Calculated properties

La4V3O12(PO4) in P1, No. 1; DFT-r2SCAN; theoretical density 5.04 g cm⁻³; energy relative to competing phases 11 meV atom⁻¹; E_coh 6.54 eV per atom
Sr7Cu6Ti6O17S6 in Immm, No. 71; r2SCAN+U; theoretical density 5.01 g cm⁻³; energy relative to competing phases 34 meV atom⁻¹; DOS at the Fermi level 0.30 per eV per atom
YHf6Pt7Ge7 in R3, No. 146; DFT-r2SCAN; theoretical density 12.21 g cm⁻³; energy relative to competing phases 38 meV atom⁻¹; E_coh 6.26 eV per atom; DOS at the Fermi level 0.26 per eV per atom
YZrN2 in R-3m, No. 166; DFT-r2SCAN; theoretical density 6.55 g cm⁻³; energy relative to competing phases 21 meV atom⁻¹; E_coh 6.80 eV per atom; DOS at the Fermi level 0.20 per eV per atom
Tl2Mg12Zn12Te13Se13 in P1, No. 1; HSEsol; theoretical density 4.81 g cm⁻³; energy relative to competing phases 63 meV atom⁻¹
HgZn15Ge15Sb32Po in P-4, No. 81; HSEsol; theoretical density 5.81 g cm⁻³
CsBa2LaGe4 in Pmmn; DFT-r2SCAN; theoretical density 5.28 g cm⁻³; energy relative to competing phases 69 meV atom⁻¹; E_coh 3.63 eV per atom; DOS at the Fermi level 0.57 per eV per atom
Mn3CoN in Pm-3m, No. 221; DFT-r2SCAN; theoretical density 6.55 g cm⁻³; energy relative to competing phases 103 meV atom⁻¹; E_coh 4.14 eV per atom; DOS at the Fermi level 0.41 per eV per atom
GdMg3N3 in P63/mmc, No. 194; DFT-r2SCAN; theoretical density 4.83 g cm⁻³; energy relative to competing phases 51 meV atom⁻¹; E_coh 4.48 eV per atom
zinc-blende cadmium oxide; r2SCAN+rVV10; theoretical density 6.61 g cm⁻³; energy relative to competing phases 130 meV atom⁻¹; E_coh 3.27 eV per atom; vs measured: CdO (Fm-3m): cohesive energy 148 kcal/mol, or 3.21 eV per atom; CdO (rock-salt, Fm-3m): density 8.15 g/cm³
KP4N7 in Pnma, No. 62; DFT-r2SCAN; theoretical density 3.07 g cm⁻³; energy relative to competing phases -33 meV atom⁻¹; E_coh 4.64 eV per atom
SrIrAl4 in Pmma; DFT-r2SCAN; theoretical density 5.41 g cm⁻³; energy relative to competing phases 14 meV atom⁻¹; E_coh 4.50 eV per atom; DOS at the Fermi level 0.28 per eV per atom
NaPd4Si4 in I422, No. 97; DFT-r2SCAN; theoretical density 5.93 g cm⁻³; E_coh 4.53 eV per atom; DOS at the Fermi level 0.142 per eV per atom
TaNiGa in F-43m, No. 216; DFT-r2SCAN; theoretical density 11.10 g cm⁻³; energy relative to competing phases -2 meV atom⁻¹; E_coh 5.55 eV per atom
BaSr3Fe2Ti2O12 in P4/mmm; r2SCAN+U; theoretical density 5.56 g cm⁻³; energy relative to competing phases 16 meV atom⁻¹; DOS at the Fermi level 0.07 per eV per atom
SnGe2 in Imm2, No. 44; DFT-r2SCAN; theoretical density 5.47 g cm⁻³; energy relative to competing phases 38 meV atom⁻¹; E_coh 3.64 eV per atom; DOS at the Fermi level 0.01 per eV per atom